Relaxed structures from a DFT study of these cases:
- an N dangling bond (backed by two Si and one Ga) with O in place of the N near the interface of Si3N4 on the polar faces of Al0.25Ga0.75N
- an N dangling bond (backed by two Si and one Ga) near the interface of Si3N4 on the polar faces of Al0.25Ga0.75N

They can include metastable forms and reference structures, such as a clean host or a free molecule. Learned potentials proposed many of the starting structures, and made any amorphous part.

A periodic cell (Al20Ga55H20N145OSi50, charge +1, net moment 1 μB), relaxed in HSE06:
291
Lattice="11.4786 0 0 -0.4415 11.4701 0 -0.3003 -0.2072 23.7841" pbc="T T T"
H 7.304 10.305 0.023
N 10.197 1.204 0.474
N 0.037 6.634 0.536
N 9.171 4.411 0.679
N 6.99 1.981 0.803
N 3.83 2.718 0.833
N 0.749 3.525 0.838
N 6.086 5.027 0.766
N 2.123 8.901 0.846
N 10.562 9.682 0.83
N 4.302 11.08 0.77
N 8.304 7.373 0.924
N 5.244 8.043 0.918
N 1.636 0.417 0.962
N 3.099 5.806 0.968
N 7.471 10.42 1.01
Ga 8.743 2.499 1.242
Ga 10.139 7.859 1.335
Al 9.252 10.971 1.319
Ga 6.538 0.273 1.42
Ga 3.363 0.896 1.436
Al 0.404 1.68 1.355
Ga 5.686 3.191 1.398
Ga 10.95 4.874 1.394
Ga 7.831 5.574 1.443
Ga 1.787 7.052 1.373
Al 0.839 10.189 1.423
Ga 2.577 4.095 1.46
Al 4.763 6.269 1.456
Ga 6.987 8.631 1.548
Ga 3.901 9.331 1.493
N 9.229 10.934 3.239
N 0.358 1.754 3.274
N 8.793 2.512 3.254
N 10.964 4.843 3.309
N 10.103 7.838 3.297
N 0.863 10.072 3.333
N 6.529 0.201 3.372
N 3.496 0.952 3.384
N 5.662 3.318 3.359
N 2.576 4.05 3.408
N 7.826 5.543 3.368
N 4.828 6.325 3.378
N 1.734 7.109 3.373
N 3.899 9.319 3.421
N 6.95 8.61 3.457
Ga 1.689 0.444 3.908
Ga 10.099 1.239 3.939
Ga 6.999 2.009 3.922
Ga 9.203 4.283 3.946
Al 3.043 5.825 3.916
Ga 10.548 9.643 3.928
Ga 3.905 2.751 3.987
Ga 0.803 3.518 3.961
Al 6.089 5.051 3.974
Ga -0.031 6.603 3.988
Ga 8.331 7.336 3.974
Al 5.216 8.075 4.013
Al 2.142 8.849 3.994
Ga 7.455 10.431 3.967
Ga 4.346 11.139 4.031
N 1.699 0.454 5.888
N 10.1 1.219 5.897
N 6.99 1.951 5.901
N 3.898 2.742 5.935
N 0.778 3.536 5.921
N 9.254 4.292 5.901
N 6.109 5.035 5.863
N 3.003 5.834 5.85
N -0.027 6.548 5.942
N 8.336 7.35 5.914
N 5.195 8.12 5.897
N 2.17 8.842 5.899
N 10.539 9.642 5.885
N 7.426 10.447 5.925
N 4.372 11.121 5.987
Al 6.55 0.206 6.525
Ga 0.391 1.728 6.544
Ga 8.763 2.492 6.504
Ga 5.672 3.25 6.528
Ga 2.573 4.043 6.514
Al 10.984 4.792 6.516
Ga 7.876 5.548 6.493
Ga 4.776 6.311 6.51
Al 1.726 7.084 6.485
Ga 10.116 7.859 6.519
Ga 6.979 8.634 6.496
Al 3.899 9.356 6.52
Ga 0.84 10.138 6.532
Ga 9.214 10.908 6.537
Ga 3.457 0.954 6.557
N 6.54 0.206 8.436
N 10.992 4.776 8.417
N 7.83 5.54 8.434
N 1.733 7.08 8.384
N 6.949 8.612 8.448
N 3.929 9.318 8.416
N 3.429 0.986 8.528
N 0.424 1.687 8.524
N 8.76 2.491 8.453
N 5.637 3.272 8.496
N 2.616 3.995 8.487
N 4.829 6.303 8.48
N 10.111 7.886 8.464
N 0.86 10.178 8.509
N 9.218 10.901 8.505
Ga 9.2 4.298 9.026
Al 6.111 5.023 9.047
Ga -0.033 6.584 9.017
Ga 8.317 7.345 9.006
Al 5.226 8.077 9.024
Ga 10.096 1.236 9.084
Ga 6.986 1.986 9.086
Al 3.904 2.741 9.086
Ga 0.842 3.504 9.109
Ga 3.027 5.803 9.081
Ga 2.162 8.844 9.102
Ga 10.582 9.659 9.142
Ga 7.421 10.393 9.063
Ga 4.317 11.121 9.062
Al 1.722 0.438 9.16
N -0.011 6.62 10.945
N 8.347 7.367 10.917
N 5.215 8.071 10.917
N 3.909 2.744 11.002
N 9.197 4.292 10.954
N 6.13 4.994 10.951
N 4.28 11.033 11.011
N 1.689 0.433 11.091
N 10.078 1.284 11.053
N 7.04 1.969 11.063
N 0.822 3.485 11.12
N 2.97 5.819 11.055
N 2.185 8.787 11.076
N 7.438 10.398 11.053
N 10.59 9.71 11.168
Ga 10.964 4.852 11.525
Ga 9.189 10.972 11.549
Ga 6.477 0.163 11.611
Al 0.366 1.698 11.648
Al 8.782 2.562 11.593
Ga 5.679 3.222 11.61
Ga 7.87 5.609 11.58
Ga 4.792 6.264 11.555
Ga 10.101 7.87 11.593
Ga 6.988 8.576 11.561
Al 3.93 9.251 11.598
Ga 3.48 0.936 11.7
Ga 2.608 4.023 11.696
Al 1.668 7.059 11.675
Ga 0.954 10.096 11.867
H 0.255 1.564 13.227
H 3.7 1.125 13.284
N 6.093 0.048 13.443
N 8.903 2.954 13.396
N 6.968 8.269 13.444
N 10.778 5.194 13.451
N 8.056 5.772 13.499
N 4.966 6.114 13.472
N 9.986 7.801 13.483
N 1.403 7.114 13.558
N 4.047 8.692 13.554
N 5.568 3.155 13.741
N 2.982 4.253 13.704
N 1.546 9.807 13.817
O 8.876 0.175 13.861
H 6.554 3.378 13.924
H -0.048 4.524 13.88
Si 9.132 4.572 13.936
H 4.246 9.627 13.943
Si 8.389 7.417 14.01
Si 5.477 7.637 14.048
Si -0.227 6.833 14.117
H 0.454 2.667 14.321
Si 4.638 4.664 14.269
Si 2.375 8.339 14.323
Si 5.594 1.364 14.466
Si 6.949 11.263 14.524
Si 8.791 1.756 14.6
N 0.531 3.419 15.018
Si 0.868 10.598 15.108
N 7.209 1.441 15.214
Si 2.115 3.952 15.212
N 1.494 0.812 15.347
N 10.662 10.632 15.545
N 9.186 4.332 15.605
N 3.33 2.79 15.67
N 8.456 7.868 15.712
N 4.626 0.508 15.762
N 10.077 1.856 15.763
N 5.684 7.676 15.754
N 6.583 10.206 15.783
N -0.398 6.801 15.867
Si 10.59 3.47 16.044
N 4.721 4.848 15.979
N 2.806 8.052 16.011
Si -0.15 0.784 16.109
Si 2.984 1.194 16.108
H 9.02 5.124 16.21
N 1.941 5.302 16.272
Si 7.033 8.615 16.29
Si 9.796 7.605 16.754
Si 4.372 7.956 16.752
N 1.293 10.047 16.75
Si 5.259 10.895 16.779
H 6.397 2.071 16.928
Si 4.527 3.359 16.858
Si 0.463 5.779 17.024
Si 3.443 5.427 17.081
Si -0.361 10.21 17.158
N 4.235 9.601 17.369
N 11.062 4.233 17.473
Si 2.505 9.18 17.453
N 5.662 2.364 17.581
N 2.556 1.407 17.75
H 6.81 6.066 17.693
N 10.305 8.924 17.799
N -0.152 0.331 17.853
N 9.399 6.449 17.946
N 6.827 0.142 18.033
N 3.469 4.015 18.042
N 4.061 6.729 17.962
N 7.071 8.79 18.003
H 1.931 0.694 18.103
N 0.594 6.766 18.448
H 8.714 2.169 18.589
Si 7.926 6.01 18.652
Si 7.357 10.382 18.732
Si 2.658 2.742 18.803
Si 10.055 3.909 18.917
Si 5.884 1.294 19.021
N 9.649 2.229 18.976
N 8.351 4.447 19.203
Si 10.559 6.535 19.24
N 2.107 8.86 19.184
Si 10.359 0.7 19.272
N 8.968 10.691 19.349
Si 10.099 9.315 19.493
Si 6.497 8.145 19.571
Si 4.273 6.303 19.691
N 4.97 -0.056 19.81
N 1.298 3.048 19.833
Si 1.597 7.283 19.795
N 10.929 4.998 19.937
N 3.826 2.299 19.954
N 5.412 4.919 20.023
N 2.56 5.877 20.122
N 7.489 6.877 20.1
N 4.891 7.946 20.127
N 6.394 2.501 20.221
N 9.884 7.794 20.179
N 6.634 9.772 20.17
N 2.131 0.34 20.342
Si 7.1 4.072 20.298
N -0.031 9.905 20.437
Si 1.711 10.082 20.419
Si 1.12 4.675 20.476
Si 4.89 3.379 20.612
Si 3.762 0.742 20.652
Si 4.776 9.756 20.656
Si 1.12 1.61 20.909
N 10.983 0.945 20.997
H -0.389 10.716 20.956
Si 8.68 7.387 21.327
N 0.689 7.373 21.401
H 0.144 8.233 21.353
N 3.13 9.908 21.515
Si 7.253 10.105 21.771
N 8.367 0.288 22.021
N 7.34 4.335 22.035
N 0.769 4.838 22.187
N 9.537 6.039 22.215
N 8.184 8.752 22.181
H 7.564 0.836 22.345
N 4.059 0.952 22.328
N 4.498 3.651 22.264
N 5.522 10.163 22.254
Si 9.806 1.262 22.379
N 1.661 2.305 22.396
N 10.104 3.042 22.383
H 5.452 6.144 22.397
Si -0.176 6.247 22.497
Si 8.952 4.412 22.691
Si 5.754 4.755 22.797
Si 4.044 10.84 22.805
Si 3.414 2.42 22.898
Si 0.362 3.356 22.898
H 1.89 8.682 23.61
H 10.216 9.459 23.592
H 7.949 7.33 23.699
H 4.976 7.884 23.683
